InGaNSb (R3m), +2% biaxial strain in the (0001) plane by DFT-PBEsol => out-of-plane strain ε_⊥ for the (0001) orientation -1.227 %
cubic lead titanate by r²SCANh => calculated direct gap E_g,dir 2.626 eV
Sn2GeSiO8 (Cmm2) by DFT-PBE => electron effective mass m* 0.19 mₑ
LaRu3Si2 (P6/mmm) by DFT-PBEsol (remark: doubtful) => DOS near E_F (about ±0.2 eV) 0.943 states/eV per atom
TaNbN2 (P-6m2), at 6 GPa by revPBE => total DOS at the Fermi energy 0.179 states/eV per atom, mean carrier speed at the Fermi energy 4.750 10⁵ m/s
ordered Mg0.5Zn0.5O (P3m1), biaxial ε_∥ = +0.5%, (0001) plane by DFT-PBEsol => volume per atom 11.9 Å3/atom
ordered In0.8Ga0.2Sb (Cm), +2.4% biaxial strain in (001), no Poisson relaxation by DFT-PBE => average in-plane normal stress (+ tensile, − compressive) 1.893 GPa
LiBaTiBiO6 (F-43m), at 12 GPa by PBE+U => volume per atom 12.6 Å3/atom
MgPbZnS3 (Imm2), pressurized to 4 GPa by PBE0@PBE => calculated E_g 1.75 eV
MoReSe4 (P-6m2), pressurized to 4.5 GPa by PBE+D3(BJ) => volume per atom 18.1 Å3/atom
GePdNi2Si4 (Pm) by PET-OMat-S (machine-learned potential) (remark: without LO-TO splitting) => highest phonon wavenumber at q = 0 (without LO–TO splitting) 377 cm^-1
zincblende Sn0.5Ge0.5 by DFT (LDA) => formation energy from the elements 0.02 eV atom⁻¹